Simulation summary

Q: What does DFT-r2SCAN give for the Sc_Ti defect in tetragonal Ti2CN [I41/amd] (ordered alloy)?
A: The partial charge on scandium from Bader analysis is 1.74 e, the magnetic moment on the Sc atom is 0 μB, the Ω_rel is 3.6 Å³, the shortest scandium-nitrogen distance is 2.17 Å and the shortest scandium-carbon distance is 2.19 Å.

Task: estimate the DFT-r2SCAN result for vacancy-mediated Sc diffusion in cubic RuTi [Pm-3m] (Ti-site substitutional–vacancy pair, vacancy also on the Ti site).
Answer: QTAIM (Bader) net atomic charge of Sc at the saddle point 1.50 e, local magnetic moment on Sc in the transition state 0 μB, relaxation volume at the saddle point 2.8 Å³, minimum Sc-Ru distance at the transition state 2.67 Å and minimum Sc-Ti distance at the transition state 3.06 Å